KNa2PuCl6 (R3) | r2SCAN+rVV10 | saturation magnetic polarisation J<sub>s</sub> 0.21 T
monoclinic Zr<sub>5</sub>NbC<sub>5</sub> (C2/m) | r2SCAN | heat of formation -0.9 eV atom⁻¹
monoclinic BaSn<sub>2</sub>F<sub>10</sub> (C2/c) | r2SCAN | rigidity modulus 14.8 GPa | Young's modulus of elasticity 38.8 GPa | Poisson's ratio 0.31 | crystal density 5.05 g cm⁻³ | bulk modulus −V(∂P/∂V) 33.2 GPa | universal elastic anisotropy index 1.9
rhombohedral Ba<sub>3</sub>LaIrO<sub>6</sub> (R-3c) | r2SCAN | La quadrupolar coupling constant C<sub>Q</sub> (absolute value) 195 MHz | highest pure quadrupole resonance frequency of lanthanum 41.8 MHz | principal EFG component V<sub>zz</sub> at the O site 9.19 ×10²¹ V/m² | η<sub>Q</sub>(O) 0.17 | O quadrupolar coupling constant C<sub>Q</sub> (absolute value) 5.69 MHz | highest pure quadrupole resonance frequency of oxygen 1.70 MHz